Ni4MgS8 [R-3m], Sn-on-Ni substitution (site 2 of 2), 1 out of 8 | GGA-PBE (remark: doubtful) | density of states within about 0.4 eV of the Fermi level 0.460 states/eV per atom | spin polarisation near the Fermi level 23.22 %
W3MoS2Te6 [Pm], Cl substituting for Te (site 1 of 6), 16.7% Cl | DFT-LDA | density of states within about 0.4 eV of the Fermi level 0.279 states/eV per atom